First-principles data

HSE12s gives a SrMgPdGe2(100) slab (space group I-4m2, no. 119) (d_slab = 6.4 Å) (remark: doubtful) a density of electronic states g(E) within roughly 0.2 eV on either side of the Fermi level of 0.410 states/eV per atom.
EV93 predicts that a Rh4Co(100) slab (space group C2/m, no. 12) (d_slab = 11.4 Å) has a density of electronic states g(E) within roughly 0.2 eV on either side of the Fermi level of 1.531 states/eV per atom, a spin polarisation near the Fermi level of -8.67 % and a maximum spin magnetic moment on a single atom of 1.964 μB.
r2SCAN+rVV10 gives a TaPt2Ni(100) slab (space group Pmmn, no. 59) (d_slab = 6.6 Å) a density of electronic states g(E) within roughly 0.2 eV on either side of the Fermi level of 0.433 states/eV per atom.
r²SCAN gives Ti3B4 (space group Immm) a density of electronic states g(E) within roughly 0.2 eV on either side of the Fermi level of 0.311 states/eV per atom.
HISS predicts that Bi2AsSe (space group R-3m) has a density of electronic states g(E) within roughly 0.2 eV on either side of the Fermi level of 0.470 states/eV per atom and an average electron speed at the Fermi level of 9.811 10⁵ m/s.
HSE03 gives the (311) surface of PtAg3 (space group Pm-3m) (6.0 Å film) a density of electronic states g(E) within roughly 0.2 eV on either side of the Fermi level of 0.251 states/eV per atom.
vdW-DF-cx gives a (110) film of Nb8Pt (about 14 Å thick) a density of electronic states g(E) within roughly 0.2 eV on either side of the Fermi level of 1.058 states/eV per atom.
GGA-PBEsol gives the (110) surface of NbPdGa (space group I4mm) (6.1 Å film) a density of electronic states g(E) within roughly 0.2 eV on either side of the Fermi level of 0.592 states/eV per atom.
r2SCAN+SOC predicts that a La4YCu5(110) slab (space group P4/mmm, no. 123) (d_slab = 5.0 Å) has a density of electronic states g(E) within roughly 0.2 eV on either side of the Fermi level of 1.212 states/eV per atom.
DFT-LDA predicts that a TaRh2(001) slab (space group I4_1/amd, no. 141) (d_slab = 12.0 Å) has a density of electronic states g(E) within roughly 0.2 eV on either side of the Fermi level of 0.590 states/eV per atom.
r2SCAN-L gives Pd5Sn (space group Cmmm, no. 65) a density of electronic states g(E) within roughly 0.2 eV on either side of the Fermi level of 0.612 states/eV per atom.
GGA-PBEsol gives a Mo2Ni(101) slab (space group I4/mcm, no. 140) (d_slab = 5.5 Å) a density of electronic states g(E) within roughly 0.2 eV on either side of the Fermi level of 1.121 states/eV per atom.